## lone Re adatom on a suspended 1T-PtSe2 sheet, one layer thick, with a single Pt vacancy, at the first-order saddle point of the penetration path
r2SCAN+rVV10 results
remark: the top is a crossing of two electronic states
sheet deformation energy: 3.72 eV

## one Ar atom on free-standing graphene with a trivacancy, at the TS for diffusion through the layer
r2SCAN+rVV10 results
deformation energy E_def of the sheet: 0.74 eV
total magnetic moment μ_tot (spin contribution): 0.00 μB

## one V atom on free-standing monolayer 1T-TiS2 with one S vacancy in the upper face, at the transition state for passing through
r2SCAN+rVV10 results
sheet deformation energy: 3.51 eV

## Ca single atom + V_Te(top) in free-standing 1H-MoTe2 monolayer, at the first-order saddle point of the penetration path
r2SCAN+rVV10 results
sheet deformation energy: 4.28 eV

## one Zr atom on free-standing monolayer 1T-TiS2 with one S vacancy in the upper face, at the transition state for passing through
r2SCAN+rVV10 results
sheet deformation energy: 5.83 eV

## one Xe atom on free-standing graphene with a six-atom hole (one ring), at the transition state for passing through
r2SCAN+rVV10 results
deformation energy E_def of the sheet: 0.01 eV
total magnetic moment μ_tot (spin contribution): 0.00 μB
largest antiparallel atomic moment, magnitude in the PAW sphere: 0.57 μB
maximum local moment magnitude, PAW-sphere integrated: 0.57 μB